Calculated properties

When magnesium dicarbide (MgC2) [P4_2/mnm] (-0.8% biaxial strain in the (110) plane) is calculated with HSE06 hybrid DFT, the calculated energy band gap is 3.7 eV.